DFT results

When tetragonal ordered FeSn0.5Ge0.5 (P4/mmm) is calculated with r2SCAN meta-GGA, the formation enthalpy is 0.6 eV atom⁻¹.

When rhombohedral Al2N (R-3m) is calculated with DFT-LDA (remark: doubtful: it includes the strain energy of another functional's geometry), the formation enthalpy is -0.8 eV atom⁻¹.